{"formula": "low-density a-InGaZnO₄ model with ρ = 5.53 g·cm⁻³", "case": "O atom (bonded to 2 In and 1 Zn at 1.90 to 2.07 Å), undefected host, quenched structure no. 8", "xc": "HSE06 on r²SCAN geometries", "remark": "such values missed their lab check; a learned potential made the glass", "¹⁷O quadrupole coupling constant (C_Q) [MHz]": 5.46}